First-principles data

formula	symmetry	case	functional	result
Sr2HFCl2	P-4m2	I substituting for Cl, 1 in 16	PET-MAD-S 1.6 (machine-learned potential)	substitution energy 1.7 eV
Mg5Pd (101) surface	P4/mmm	12.4-Å-thick slab	GGA-PBEsol	work function 3.6 eV